compound  symmetry  case  method  maximum dynamically screened moment of a d shell in the paramagnetic state [μB]  maximum instantaneous local moment of a d shell [μB]
Ti6Rh7Al16  Fm-3m  Pt_Rh (site 1 of 2), 1 in 7  PBEsol+DMFT  0.172  1.647